Na8TiP4 (space group Fd-3m) / r2SCAN / first-order pressure coefficient of the electronic gap: 36.2 meV/GPa / computed change in band gap per unit volumetric strain: -1.10 eV / bulk modulus: 30.3 GPa